DFT results

| compound | case | theory | remark | result |
|---|---|---|---|---|
| low-cristobalite SiO2(101) with 4.9 single silanol groups per square nanometre | reaction O-Hf(NEt2)3* + H2S → O-Hf(NEt2)2(SH)* + HNEt2 (co-reactant's ligand exchange; following O-H* + Hf(NEt2)4 → O-Hf(NEt2)3* + HNEt2; the grafted Hf is bonded to one O and one OH of the surface), 1.63 nm² cell | ωB97M-V//r2SCAN+rVV10 | r2SCAN+rVV10 missed its lab check on barriers; a higher saddle may lie on the way; a lower path may exist | E_a (relative to the adsorbed state) 0.98 eV; E_TS relative to separated reactants 0.54 eV; E_b,rev referenced to the adsorbed products 1.26 eV |
| a-Si3N4 surface bearing 4.3 NH2 groups and 4.3 NH groups per nm² | reaction N-H* + ZrCp(NMe2)3 → N-Zr(C5H5)(NMe2)2* + HNMe2 (ZrCp(NMe2)3 = (cyclopentadienyl)tris(dimethylamido)zirconium), 1.16 nm² cell | optB88-vdW//r2SCAN+rVV10 | r2SCAN+rVV10 missed its lab check on barriers; its edge-sharing tetrahedra may be unusually reactive; one patch of a glass that a learned potential made; the slab has a lower form | activation energy E_a referenced to the adsorbed state 0.56 eV; E_TS relative to the separated reactants -0.74 eV |
| Ru(0001) (clean surface) | reaction C5H7O2* + NH3 → Hacac + NH2* at a full inhibitor layer of acetylacetone (enol) (bound by Hacac → C5H7O2* + ½ H2; 2.5 per nm²), 1.57 nm² cell | RPBE//r2SCAN+rVV10 | r2SCAN+rVV10 missed its lab check on layers' densities and losses; a higher saddle may lie on the way | activation energy E_a referenced to the adsorbed state 0.96 eV; E_TS relative to the separated reactants 1.28 eV |
| mixed NH2- and H-terminated Si(100)-(2×1), one of each on every dimer, NH2 all on one side of the dimer row | reaction N-H* + HfCl4 → N-HfCl3* + HCl (first ligand exchange), 1.18 nm² cell | RPBE//r2SCAN+rVV10 | r2SCAN+rVV10 missed its lab check on barriers; a higher saddle may lie on the way | E_a (relative to the adsorbed state) 0.74 eV; E_TS relative to separated reactants 0.48 eV; reverse barrier from an intermediate 0.46 eV; overall activation energy, largest rise from any state to a later one, with desorption included 1.26 eV |
| monoclinic HfO2(001) ALD starting surface with 7.6 bridging hydroxyls (OH) per nm² | reaction O-H* + ZnEt2 → O-ZnEt* + C2H6 (first ligand exchange), 1.06 nm² cell | RPBE//r2SCAN+rVV10 | r2SCAN+rVV10 missed its lab check on barriers | E_a (relative to the adsorbed state) 0.43 eV; E_TS relative to separated reactants 0.97 eV; E_b,rev referenced to the adsorbed products 1.97 eV; overall activation energy, largest rise from any state to a later one, with desorption included 0.97 eV |
| bare Si0.5Ge0.5(100), with buckled dimers (p(2×2)) | reaction AsH3 → AsH2* + H*, 1.22 nm² cell | rev-vdW-DF2//r2SCAN+rVV10 | r2SCAN+rVV10 missed its lab check on barriers; a lower path may exist; one random arrangement of the alloy | activation energy E_a referenced to the adsorbed state 0.32 eV; E_TS relative to the separated reactants -0.45 eV |
| a-Al2O3 with an OH site density of 7.2 sites/nm² | reaction HfCpCl3 → Hf(C5H5)Cl2* + Cl* (with one of the surface's OH pulled off it and onto the Hf in the product's settled form; HfCpCl3 = trichloro(cyclopentadienyl)hafnium), 1.11 nm² cell | optB88-vdW//r2SCAN+rVV10 | r2SCAN+rVV10 missed its lab check on barriers; includes a surface proton's move; one patch of a glass that a learned potential made; other bonds change too; the saddle may be that of another motion; the slab has a lower form | activation energy E_a referenced to the adsorbed state 0.95 eV |
| Cl-covered Si(001)-2×1, with one C atom just under the site | reaction SiH4(g) + Cl* → H* + SiH3Cl(g) (exchange with a surface group; the two bonds swap partners) at a surface Si atom, 2.36 nm² cell | ωB97M-V//r2SCAN+rVV10 with a CCSD(T) cluster correction | not checked against measurements | E_a (relative to the adsorbed state) 1.63 eV; E_TS relative to separated reactants 1.46 eV; E_b,rev referenced to the adsorbed products 1.77 eV; overall activation energy, largest rise from any state to a later one, with desorption included 1.63 eV |